low-density non-crystalline InGaZnO$_{4}$ (mass density 4.75 g/cm³), O atom (bonded to 2 Ga and 1 Zn; 2.75 Å from the defect) at an O vacancy holding two H (charge +2; as one H on metal and a hydroxyl; the missing O was bonded to 1 Ga and 2 Zn; nearest metals Ga at 1.8 Å, Zn at 2.5 Å, Zn at 2.8 Å, In at 3.1 Å and Ga at 3.7 Å) / HSE06 on r2SCAN geometries (remark: such values missed their lab check; a learned potential made the glass) / quadrupole coupling C_Q of ¹⁷O 5.74 MHz